Within r²SCAN, geikielite (MgTiO3) (space group R-3) is found to have a Tr(κ_L)/3 of the isotopically pure material at 600 K (BTE, r2SCAN functional) of 5.91 W/m·K and a Γ_4ph/Γ_total of heat-carrying phonons at 600 K (r2SCAN, BTE) of 9 %.